Formula, Symmetry, Case, Theory, Volume [Å³ per atom]
orthorhombic SrYMg4Co2, Amm2, -, PBEsol, 21.2
FeCo3Ni12, P4/mmm, -, MACE-MPA-0 (machine-learned potential), 11.0
tetragonal EuFCl, P4/nmm, +2% uniaxial strain along [001], PBEsol, 18.6
trigonal Zn2In2S2Se3, P-3m1, -, r²SCAN+D3(BJ), 23.2